Li10Co5I24 (P-1) was studied in r²SCAN+rVV10, where its computed band gap equals 0.89 eV.

Ti4PdCd (P4/mmm) was studied in r²SCAN, where its volume equals 17.1 Å³/atom.